DFT (PBEsol) run on α-cristobalite SiO2(101) surface with 4.9 single silanol groups per nm², band of the antisymmetric Mo-N stretch of N bonded to two C and Mo (mixed with the symmetric N-C stretch of CH3 bonded to N; rock of CH3 bonded to N; one mode per cell) at the reacting site after the step O-Mo(NMe2)3* → O-MoH(NMe2)2* + MeN=CH2 (earlier: Mo(NMe2)4 binds at O-H and loses NMe2 as HNMe2), in-plane cell area of 1.6 nm² (remark: the product may have lower forms) finished: mean bond distance of the stretching bonds = 1.897 angstrom